* Ba₃NF₃ (No. 11), Se incorporated on the N sublattice (SeN), substitution level 1/4: LDA (remark: doubtful: the moment doesn't fit the electron count, so bands are partly filled on this k-mesh) net spin moment of the cell 0.701 μB, largest spin moment on one atom 0.014 μB
* V2MoB6 (P6/mmm): mBEEF density of states within about 0.4 eV of the Fermi level 0.374 states/eV per atom
* TiSe₂ (No. 227): optB88-vdW (remark: doubtful: it includes the strain energy of another functional's geometry) formation energy -1.17 eV per atom
* Ga₂Al₃As₂Sb₃(112̄0) (No. 160), slab thickness = 6.3 Å: HSE06 ionization energy 5.35 eV
* RbGeSbBr₆(112̄0) (No. 149), slab thickness = 3.6 Å: sX-LDA computed band gap 2.69 eV
* Y₂NiGe, film with its surfaces parallel to the (010) planes, film thickness ~8 Å, plane indexed on the ordered lattice, Pd replacing the outermost Ni atoms: HSE06 work function 3.34 eV
* Y₂SiS (No. 141), neutral missing S atom (VS), 32-atom simulation cell: r²SCAN mean outward shift of the defect site's first shell of neighbours 0.043 Å, largest shift of a host atom 0.049 Å
* WMo₂Ge₄Si₂(110) (No. 42), slab thickness = 8.0 Å: r²SCAN mean distance to the nearest neighbour 2.499 Å, distance between the film's outermost nuclei 7.603 Å, shortest distance between two atoms 2.328 Å